First-principles data

Calculations on the (110) face of Mg3HfAu4 [P4/mmm] (film thickness 11.4 Å) with r2SCAN+SOC yield a DOS near E_F (about ±0.2 eV) of 0.498 states/eV per atom.
With optB86b-vdW, we obtain for Mo on the vanadium site (next to 6 N) in Zr4V2C3N3 [P3m1] (substituted fraction x = 1/6) a DOS near E_F (about ±0.4 eV) of 0.399 states/eV per atom, a spin polarization near the Fermi level of 25.65 %, a M_tot per cell of 2.592 Bohr magnetons and a maximum local spin moment of 1.351 Bohr magnetons.
Calculations on the neutral Y vacancy (site 3 of 3) in Y5SiSe5 [P-1] (33-site supercell, all Δμ = 0 relative to the elemental phases) with HSE06 (remark: doubtful: it includes the strain energy of another functional's geometry) yield a defect formation energy of 4.0 eV.
With vdW-DF3-opt2, we obtain for the (110) surface of GaNbO4 [I41md] (7.0 Å film) an electron affinity of 5.0 eV.
With PBEsol, we obtain for MgBe3Ge4P8 [C2] a harmonic mean of the directional hole effective masses of 0.305 m₀, a median of the optical transition energies of 4.294 eV and an alloy formation enthalpy from the I-42d parent compounds MgGeP2 and BeGeP2 of 39.14 meV per atom.
Calculations on Co2NiPtCu6 [Pm] with N12 yield a net magnetization of 0.3 Bohr magnetons per atom.
With rev-vdW-DF2, we obtain for the neutral Pt vacancy in Hf6PtBi [Pm-3] (32-atom supercell) a DOS near E_F (about ±0.4 eV) of 0.926 states/eV per atom.
With r2SCAN+SOC, we obtain for a neutral Ga-on-Y antisite defect in Y3GaO [Pm-3m] (40-site supercell, all Δμ = 0 relative to the elemental phases) a defect formation energy of 1.3 eV.